Compound	Symmetry	System	Method	Remark	Result
C₂H₅ adsorbate on Ru(0001) predosed with 1.3 hfac per square nanometre	-	1.59 nm² cell, hfac: hexafluoroacetylacetonate	optB88-vdW//rev-vdW-DF2	the same calculation in rev-vdW-DF2 missed its lab check on clean surfaces	formation energy (against CH4(g) and H2(g)) 0.64 eV
strontium-doped Hf₀.₅Zr₀.₅O₂ in the polar Pca2_1 phase, Sr on 6.25% of cation sites with compensating V_O on 3.12% of O sites	-	epitaxially strained to the (111) plane of the polar phase at +2% biaxial strain, in its own lowest-energy orientation, single Hf₁₅Zr₁₅Sr₂O₆₂ SQS	HSE06 on r²SCAN+rVV10 geometries	not checked against measurements; the best-oriented polar phase is strongly distorted	highest filled level relative to the polar Pca21 film's (aligned at the anions) 0.04 eV; lowest empty level relative to the polar Pca21 film's (aligned at the anions) 0.26 eV
amorphous phase of In-Ga-Zn-O with 1:3:2 cation stoichiometry	-	Ga atom (bonded to 5 O; 3.28 Å from the defect) at an O vacancy with one H 2.6 Å away (charge -1; as H on metal; the missing O was bonded to 1 Ga and 3 Zn; the metals nearest to the vacant site are Ga at 1.5 Å, Zn at 1.7 Å, Zn at 1.8 Å, Zn at 3.0 Å and Ga at 3.3 Å)	DFT (r2SCAN)	not checked against measurements; a learned potential made the glass; metals trap two of the electrons, and in HSE06 such forms are almost never as stable as charge +1; without the cell's charged background, about 0.2 eV higher per unit of positive charge; with the core hole its sign may differ	initial-state Ga 1s binding-energy shift (relative to its element's mean in the defect-free film) -0.17 eV; initial-state Ga 1s binding-energy shift (relative to the same atom without the defect) -0.04 eV
amorphous Ga-Zn oxide (Ga:Zn = 2:1)	-	Ga atom (bonded to 4 O; to 5 O without the defect; 2.72 Å from the defect) at interstitial H (charge -1; as a hydroxyl; nearest metals Ga at 2.3 Å, Zn at 2.5 Å, Ga at 2.7 Å, Zn at 2.8 Å and Ga at 2.9 Å)	LAK on r²SCAN geometries	such values missed their lab check; a learned potential made the glass; metals trap two of the electrons	quadrupole coupling C_Q of ⁷¹Ga -13.9 MHz
splitting of surface-bound HCOOH into surface-bound HCOO and one hydrogen adatom on iridium (211) precovered with methylcyclopentadienyl at an areal density of 1.6 nm⁻²	-	supercell area of 1.82 nm²	RPBE//rev-vdW-DF2	the clean surface's cell may differ in width	energy of the transition state less that on the clean surface, both relative to the gas 0.12 eV
dimerized Ge(100)-(2×1) with one terminal Ge-H bond per dimer atom	-	etch step (*Ge)2(*GeH)Ge• + HF(g) → (*Ge)2(*GeH)GeF + H(g) (the dangling bond taking F from HF), cell area 1.28 nm²	r²SCAN+rVV10	-	length of the new Ge-F bond in the product 1.77 Å
β-Si₃N₄(0001) (NH₂: 6.0 nm⁻², NH: 6.0 nm⁻²)	-	band of the antisymmetric N-H stretch of weakly hydrogen-bonded NH2 bonded to Hf and Si (one mode per cell) at the reacting site before the step N-HfCl3* + N2H4 → N-HfCl2(NHNH2)* + HCl (earlier: HfCl4 binds at N-H and loses Cl as HCl), 1.5 nm² surface cell	DFT (PBEsol)	such values missed their lab check in r2SCAN+rVV10	harmonic wavenumber 3452 cm-1
polar orthorhombic (Pca21) Hf0.5Zr0.5O2 with Ge on 6.25% of the cation sites and Ti on 6.25% of the cation sites	-	stress-free, one quasi-random Hf14Zr14Ge2Ti2O64 cell, uniform polarization reversal through the tetragonal structure	DFT (LDA)	not checked against measurements	switching barrier 32.4 meV per formula unit; energy of the reversed state relative to the start, with the dopants left in place 8.3 meV per formula unit; spontaneous polarization (half the charge switched along c) 48.4 μC/cm²
SiOₓ (amorphous, x = 1.75, cell formula Si₄₀O₇₀)	-	one H2O molecule, at one cell's bottleneck, in a ring of 10 Si and 9 O atoms, centred 2.03 Å from the nearest atom of the undisturbed glass, closest contact H to O 1.68 Å, at the transition state	r²SCAN+rVV10	the glass is a bond-switching model	harmonic wavenumber of the guest with the glass held still (highest mode) 3870 cm-1; harmonic wavenumber of the guest with the glass held still (2nd highest mode) 3700 cm-1; harmonic wavenumber of the guest with the glass held still (3rd highest mode) 1570 cm-1; harmonic wavenumber of the guest with the glass held still (4th highest mode) 600 cm-1; harmonic wavenumber of the guest with the glass held still (5th highest mode) 430 cm-1; harmonic wavenumber of the guest with the glass held still (6th highest mode) 350 cm-1
hydroxylated α-Al2O3(0001), with 15.3 bridging OH per nm²	-	ordered monolayer of the aminosilane C16H34F3NSi (O-H* + R-SiMe2(NMe2) → O-SiMe2R* + HNMe2, R = 12,12,12-trifluorododecyl)	r²SCAN+rVV10 on rev-vdW-DF2 geometries	this kind of calculation missed its lab check	packing density with the lowest energy per molecule (out of 2.04, 2.56 and 3.41) 2.04 molecules/nm²
hydroxylated m-HfO₂(1̄11) with terminal and bridging OH coverages of 2.3 and 2.3 nm⁻²	-	C atom (bonded to H and 2 C) of intact adsorbed 2,2,6,6-tetramethyl-3,5-heptanedione (enol), adsorbed at an areal density of 0.57/nm²	PBEsol ΔSCF on r²SCAN+rVV10 geometries	its lab check passed, but had no case like this; at best metastable, as a reacted form is lower	core-level C 1s binding energy (from the vacuum level of the adsorbate-free surface, calibrated to one measured line) 289.98 eV
amorphous In-Zn oxide (In:Zn = 1:1)	-	In atom (neighbours O at 2.10, 2.14, 2.20, 2.23, 2.26 and 2.39 Å; nearest metal Zn at 2.89 Å; 5.44 Å from the defect) at an O vacancy holding one H (charge 0; as H on metal; the missing O was bonded to 1 In and 2 Zn; nearest metals Zn at 1.8 Å, Zn at 1.9 Å, In at 2.7 Å, Zn at 3.2 Å and Zn at 3.7 Å)	LAK on r²SCAN geometries	a learned potential made the glass; this form is never the stable one in HSE06	net s spin on the atom (in its PAW sphere) 0.001 electrons; net p spin on the atom (in its PAW sphere) 0.000 electrons; net d spin on the atom (in its PAW sphere) 0.000 electrons
monoclinic ZrO2	P21/c	Ga on Zr's site next to Si on Zr's site, charge -1	DFT (r2SCAN)	such values missed their lab check, which had only other elements	initial-state Zr 3d binding-energy shift from the perfect crystal (one atom 3.1 Å from the defect's centre) 0.01 eV; initial-state Zr 3d binding-energy shift from the perfect crystal (one atom 4.0 Å from the defect's centre) -0.29 eV; initial-state Zr 3d binding-energy shift from the perfect crystal (one atom 4.6 Å from the defect's centre) -0.38 eV; initial-state Zr 3d binding-energy shift from the perfect crystal (one atom 5.0 Å from the defect's centre) -0.37 eV; initial-state Zr 3d binding-energy shift from the perfect crystal (one atom 5.3 Å from the defect's centre) -0.39 eV
amorphous Ga-Zn oxide (Ga:Zn = 1:1)	-	O atom (bonded to 2 Ga and 1 Zn; 3.16 Å from the defect) at interstitial H (charge -1; as a hydroxyl; nearest metals Ga at 2.5 Å, Ga at 2.6 Å, Zn at 2.6 Å, Zn at 2.9 Å and Zn at 3.4 Å)	LAK on r²SCAN geometries	such values missed their lab check; a learned potential made the glass; metals trap two of the electrons; includes a lasting rearrangement of the glass	quadrupole coupling C_Q of ¹⁷O 3.92 MHz
hydroxylated anatase-phase TiO₂ (001), terminal OH site density 4.7 per nm²	-	reaction O-H* + O-Ti(NEt2)3* → (O)2Ti(NEt2)2* + HNEt2 (later ligand exchange; following O-H* + Ti(NEt2)4 → O-Ti(NEt2)3* + HNEt2; the grafted Ti is bonded to one O of the surface), 1.28 nm² supercell	RPBE//r²SCAN+rVV10	not checked against measurements; may be largely strain	reaction energy (to the separated products) -0.90 eV; reaction energy (to the adsorbed products, before desorption) 0.21 eV; desorption energy of the gaseous product -1.11 eV
amorphous InGaZnO4 (cooled at 3 K/ps)	-	O atom (bonded to 3 In and 1 Ga; 2.96 Å from the defect) at an O vacancy holding one H (charge -1; as H on metal; the missing O was bonded to 2 In and 1 Zn; nearest metals In at 1.8 Å, In at 1.9 Å, Zn at 2.2 Å, Ga at 3.3 Å and Zn at 3.5 Å)	DFT (r2SCAN)	such values missed their lab check; a learned potential made the glass; it may ionize in a larger cell; metals trap two of the electrons, and in HSE06 such forms are almost never as stable as charge +1	quadrupole coupling C_Q of ¹⁷O -1.82 MHz; field-gradient asymmetry η 0.77
quartz (SiO₂)	P3₂21, No. 154	B–K defect pair (B_Si–Kᵢ), charge 0, atom: O with 1 B at 1.50 Å, 1 Si at 1.60 Å and 1 K at 2.47 Å, 1.5 Å from the defect	DFT (r2SCAN)	-	Bader charge of O (ground state) -1.60 e; change in the Bader charge of O (from the perfect crystal) 0.02 e
CH3C(CH3)N adsorbed on Al-terminated Ni2Al3(10-11)	-	-	rev-vdW-DF2	-	shortest bond from adsorbate C to surface Al 2.07 Å; shortest bond from adsorbate N to surface Al 1.94 Å; C-C bond length within the adsorbate 1.52 Å; C-N bond length within the adsorbate 1.52 Å
Si(110) covered with hydrogen except at the reacting site	-	gain peak (mostly the Si-H stretch of SiH bonded to three Si) in the infrared difference spectrum (after less before, reacting groups only, field normal to the surface, 20 cm-1 line width) of the step Ge2H6(g) → GeH3* + GeH3* (at two bonded surface atoms (bare Ge and bare Ge)), 1.3 nm² surface cell	r²SCAN+rVV10	not checked against measurements; the product may have lower forms	infrared intensity gained (per cell, as that of one line of the same height) 5.8 km/mol
diffusion of the interstitial C along the (211) twin boundary in C11b WSi2	-	-	DFT (PBEsol)	not checked against measurements; some host atoms leave their sites in the lowest form	migration barrier (along [1-20]) 1.26 eV; migration barrier (along [21-5]) 1.26 eV; migration barrier in the easiest direction minus the bulk's 0.34 eV; migration barrier in the easiest direction minus the bulk's, plus the segregation energy -2.09 eV
rutile GeO₂	P4₂/mnm, No. 136	missing Ge atom, net spin moment: 2 μB for charge -2, 1 μB for charge -3	hybrid DFT (HSE06)	-	transition level above valence band (-2/-3) 1.80 eV; transition level below conduction band (-2/-3) 1.97 eV
wurtzite AlN	P6₃mc, No. 186	Sc–Y defect pair (Sc_Al–Y_Al), charge 0, atom: Y with 5 N at 2.16 to 2.99 Å, part of the defect	r²SCAN ΔSCF	such values missed their lab check, which had only other elements	core-level Y 3d binding-energy shift (relative to Y on Al's site at charge 0) -0.03 eV; initial-state part of the Y 3d shift (relative to Y on Al's site at charge 0) -0.01 eV; final-state (screening) part of the Y 3d shift (relative to Y on Al's site at charge 0) -0.02 eV
gaseous MoFCl2	-	name: dichlorofluoromolybdenum	G0W0@ωB97X-D3(BJ)//ωB97X-D3(BJ)	not checked against measurements	binding energy of occupied level 13 (counted from the highest, with levels of like energy grouped) 16.1 eV; binding energy of occupied level 14 (counted from the highest, with levels of like energy grouped) 16.4 eV; binding energy of occupied level 15 (counted from the highest, with levels of like energy grouped) 25.0 eV; binding energy of occupied level 16 (counted from the highest, with levels of like energy grouped) 36.1 eV
In-Ga-O in the amorphous phase (In:Ga at. ratio 1:1)	-	In atom (bonded to 5 O; 2.55 Å from the defect) at interstitial H (charge -1; as a hydroxyl; nearest metals Ga at 2.4 Å, In at 2.5 Å, In at 2.6 Å, Ga at 2.6 Å and Ga at 2.8 Å)	HSE06 on r²SCAN geometries	such values missed their lab check, which had only other elements; a learned potential made the glass; it may ionize in a larger cell; metals trap two of the electrons, and in HSE06 such forms are almost never as stable as charge +1; includes a lasting rearrangement of the glass	quadrupole coupling C_Q of ¹¹⁵In 290 MHz
first transition state in the aqueous cleavage of the Si-N bond of Si(CH3)(NH2)2-NHSiH3 (a cluster model of SiCN) by HO2⁻ (keeping its O-O bond)	-	3 further explicit waters, etchant at 1 mol/L, associative path; at this point: Si-O forms	ωB97M-V/SMD//B3LYP-D4	-	Si-N Wiberg bond order (bond to the leaving group) 0.76; intrinsic atomic orbital charge on the central Si 1.63 e; intrinsic atomic orbital charge on the leaving N -1.17 e; Si-O Wiberg bond order (forming bond) 0.21
vacant O site near the interface of orthorhombic-phase HfO₂(100) on amorphous SiO₂	-	5.0 Å into the amorphous SiO2 from interface 1, total charge 0, reaction: Si-Si + a free H atom → Si• + H-Si, or a bridge of H	RPBE	one path at one site in one model; an end point may not be fully relaxed; may include a change elsewhere in the stack; not checked against measurements	reverse barrier 1.41 eV
β-Ga₂O₃ (010), clean surface	-	reaction GaCl3(N2H4)* + N2H4(g) → GaCl3(N2H4)2* at a top Ga atom (originally bonded to 3 O), 1.37 nm² supercell	HSE06-D3(BJ)//r²SCAN+rVV10	not checked against measurements; a state may be metastable; the surface is metastable, as it has a lower form	reaction energy of the ligand's uptake -1.16 eV
slab of GaN with SiO₂-covered polar faces	-	Si atom (bonded to 4 O at 1.61 to 1.63 Å; 2.9 Å from the defect's centre; 5.3 Å into the amorphous SiO2 from the interface at the N face (000-1) of GaN) at an O vacancy (charge +2; 2.7 Å into the amorphous SiO2 from the interface at the N face (000-1) of GaN) in a stack	HSE06 ΔSCF	atoms' shifts narrowly missed their lab check; one small model of the interface; the frozen core made Si's shifts 12% too large in test molecules	core-level Si 2p binding-energy shift (relative to the same atom without the defect) 0.74 eV
Si₀.₅Ge₀.₅ (100) (2×1) dimer-reconstructed surface, one H per dimer atom, partly F-substituted (4.9 F/nm² in place of H)	-	recoil ejection of Ge from the surface, kick along the outward normal to the Ge atom, which has 2 Ge-Si and 1 Ge-Ge bonds to the surface and lies 2.62 Å below the highest atom, 1.22 nm² cell at 0 K	DFT (r2SCAN)	-	mean length of its Ge-Si bonds to the surface (before the kick) 2.47 Å; length of its Ge-Ge bond to the surface (before the kick) 2.51 Å
surface step Zr(C₂H₅)F₃* + H* → ZrF₃* + C₂H₆* on the Al-terminated (110) surface of D0_23 ZrAl₃	-	-	RPBE//rev-vdW-DF2	this method puts whole depositions too far uphill	reaction energy (each species adsorbed separately) -0.19 eV
an adlayer of cod on Al/Cu-terminated θ-CuAl2(101)	-	1.88 nm² cell, cod: 1,5-cyclooctadiene	optB88-vdW//rev-vdW-DF2	not checked against measurements; the surface itself rearranges; a forced packing, past saturation	mean adsorption energy per adsorbate (negative if bound) (3.7 per nm²) -0.46 eV
4H-SiC	-	Si–vacancy defect pair (Si_C–V_C), hk configuration on C sites, total magnetic moment 0 μ_B for q = 0 and 1 μ_B for q = -1	HSE06 + one-dimensional multiphonon theory	such values missed their lab check badly, and real capture can be far faster	direct multiphonon capture cross-section at 300 K (electron capture at charge 0) 3.7e-16 cm²; direct multiphonon capture cross-section at 150 K (electron capture at charge 0) 5.9e-16 cm²; direct multiphonon capture cross-section at 450 K (electron capture at charge 0) 2.6e-16 cm²; direct multiphonon capture coefficient at 300 K (electron capture at charge 0) 7.2e-09 cm³/s; activation energy of the capture cross-section near 300 K (electron capture at charge 0) -0.02 eV